H_i in monoclinic Ga2AlP3 (space group Cc) was studied in r²SCAN, where its binding energy of an extra hydrogen atom to the host lattice equals -2.01 eV, its partial atomic volume of a single added H atom equals 10.7 Å^3 and its change in the cell's net magnetic moment due to a single hydrogen interstitial equals 1 μ_B.

Within r²SCAN, H_i in orthorhombic Mo2TcGe3Si3 (space group P212121) is found to have a binding energy of an extra hydrogen atom to the host lattice of -1.39 eV, a partial atomic volume of a single added H atom of 3.7 Å^3 and a change in the cell's net magnetic moment due to a single hydrogen interstitial of 0.00 μ_B.

Within r²SCAN, H_i in rhombohedral Mg3InTe4 (space group R-3m) (remark: in a cell of 24 atoms) is found to have a binding energy of an extra hydrogen atom to the host lattice of -0.95 eV and a partial atomic volume of a single added H atom of 10.6 Å^3.

Within r²SCAN, H_i in cubic Ca6MgCu22 (space group Fm-3m) is found to have a binding energy of an extra hydrogen atom to the host lattice of 0.97 eV, a partial atomic volume of a single added H atom of -4.9 Å^3 and a change in the cell's net magnetic moment due to a single hydrogen interstitial of 0.00 μ_B.

Within r²SCAN, H_i in orthorhombic Ca3Cd2Ga9 (space group Immm) is found to have a binding energy of an extra hydrogen atom to the host lattice of -0.38 eV, a partial atomic volume of a single added H atom of 3.5 Å^3 and a change in the cell's net magnetic moment due to a single hydrogen interstitial of 0.00 μ_B.

Within r²SCAN, H_i in orthorhombic Mn3Fe2Ge2Si (space group Cmcm) is found to have a binding energy of an extra hydrogen atom to the host lattice of -0.11 eV, a partial atomic volume of a single added H atom of -2.3 Å^3, a change in the cell's net magnetic moment due to a single hydrogen interstitial of -1.2 μ_B and a total moment difference M_tot(host) − M_tot(host + one H atom) of 1.20 μ_B.

H_i in rhombohedral La2Mg16Al (space group R3m) was studied in r²SCAN, where its binding energy of an extra hydrogen atom to the host lattice equals 0.12 eV, its partial atomic volume of a single added H atom equals -1.9 Å^3 and its change in the cell's net magnetic moment due to a single hydrogen interstitial equals 0.00 μ_B.

Within r²SCAN, H_i in orthorhombic La3Ni6Zn5 (space group Immm) is found to have a binding energy of an extra hydrogen atom to the host lattice of 0.18 eV, a partial atomic volume of a single added H atom of 4.9 Å^3 and a change in the cell's net magnetic moment due to a single hydrogen interstitial of 0.00 μ_B.